Simulation summary

Hf2CoCuGe2 in R3m, (11-20) facet, 4.1 Å film | PET-OMat-S (machine-learned potential) | surface energy γ 1.71 J m-2
IrCoGeSi in P21, (100) surface, 18.4 Å film | DFT-LDA (remark: doubtful: it includes the strain energy of another functional's geometry) | surface energy γ 2.02 J m-2